compound & symmetry & case & functional & vacuum work function [eV] \\
\hline
InPt$_2$Hf$_2$Sb & I$\bar{4}$2d & (110) surface, 6.7 Å slab & HSE06 & 4.28 \\
Zn$_4$Au$_2$Zr$_3$ & C2/m & (001) surface, 21.0 Å slab & PBEsol & 4.24 \\
CuIr$_4$RuW$_2$ & P3m1 & (11$\bar{2}$0) surface, 4.1 Å slab & BLYP & 3.97 \\
Sn$_2$Ca$_6$O & Fm$\bar{3}$m & (111) surface, 11.2 Å slab & TASK & 2.80 \\